Simulation summary

compound	system	method	remark	initial-state contribution to the In 1s binding energy shift from the average over In atoms in the defect-free film [eV]	initial-state indium 1s core-electron binding energy minus that of the same atom without the defect [eV]
amorphous InGaZnO4 of low density (5.53 g/cm³)	In atom (with a share of the trapped electrons; neighbours O at 2.08, 2.12, 2.13 and 2.22 Å; nearest metal In at 2.88 Å; 3.37 Å from the defect) at interstitial H (charge -1; as a hydroxyl; nearest metals In at 2.5 Å, Ga at 2.5 Å, Ga at 2.6 Å, Zn at 2.6 Å and In at 3.1 Å)	r²SCAN	not checked against measurements; a learned potential made the glass; metals trap two of the electrons, and in HSE06 such forms are almost never as stable as charge +1; includes a lasting rearrangement of the glass; without the cell's charged background, about 0.2 eV higher per unit of positive charge; with the core hole its sign may differ	0.16	0.33